First-principles data

Calculations on Sb on Ti's site in amorphous TiN (mean over sites) with RPBE on r²SCAN geometries (remark: not checked against measurements; a learned potential made the glass; sites were chosen for an easy hop of the host's atom) yield a barrier to hop into a neighbouring Ti vacancy of 0.39 eV.